Calculated properties

We ran DFT-LDA on InGaAl₄N₆ (space group #8) and found that its calculated smallest direct gap is 2.347 eV.
We ran HSE06 hybrid DFT on ordered MgSi₀.₅Ge₀.₅As₂ (space group #82) and found that its calculated smallest direct gap is 1.938 eV and its hole mass (harmonic mean over directions) is 0.247 m_e.
We ran HSE06 hybrid DFT on ZnGeO₃ (space group #38) (+1% uniaxial deformation along [010]) and found that its calculated smallest direct gap is 3.302 eV.
When SnCdS₂ (space group #164) is calculated with HSE06 hybrid DFT, the calculated smallest direct gap is 1.243 eV.
When ordered Cs₀.₅K₀.₅ZnP (space group #164) is calculated with HSE06 hybrid DFT, the calculated smallest direct gap is 1.513 eV.
When Sr2Mn2OTe2F2 (space group I4/mmm) (-1.5% uniaxial strain along [110]) is calculated with r²SCAN+rVV10, the calculated smallest direct gap is 1.377 eV.
We ran HISS on Ba2La2O2S3 (space group C2/m) (on the lattice of Sr2La2O2S3) and found that its calculated smallest direct gap is 3.702 eV.
When PtS₂ (space group #186) is calculated with LDA (VWN), the calculated smallest direct gap is 0.942 eV.